Simulation summary

formula; space group; theory; result
Mg2ZnTe3; Cc; Slack's formula on r2SCAN's elastic constants; lattice thermal conductivity at 300 K by Slack's formula 1.2 W/(m K)
CsAsCl₄; P2₁; PBEsol, with HSE06's band energies; "acoustic phonons' share of the electrons' resistance, to the nearest 5% 5 %; momentum relaxation time of electrons 1 fs; electron mobility from full matrix elements, along the best axis 6 cm²/(V s); size of the Seebeck coefficient with 10¹⁸ electrons per cm³, by that model 680 μV/K; electrons' density-of-states mass on HSE06's bands 6.93 mₑ; weighted electron mobility, the mobility times the density-of-states mass to the power 3/2 39 cm²/(V s)"